Computed values

| Crystal | Symmetry | Case | Method | Density of states within about 0.4 eV of the Fermi level [states/eV per atom] |
|---|---|---|---|---|
| NiAs-type AlAs | P6₃/mmc | Sn dopant on an Al site, 1 of 18 replaced | r2SCAN+SOC | 0.149 |